DFT-PBEsol gives substitutional arsenic on the selenium site (As_Se) (3-fold site) in a sheet of ordered BiSbSe1.5Te1.5 (1 out of 6) a computed widest DOS gap near the Fermi level E_F of 0.410 eV and a computed occupied-unoccupied gap of 0.000 eV.
SCAN+rVV10 predicts that Nb16CuPt (space group Cmmm, orthorhombic) (remark: doubtful: it includes the strain energy of another functional's geometry) has an alloy formation enthalpy from the Fmmm parent compounds Nb8Pt and Nb8Cu of 1.156 meV atom⁻¹.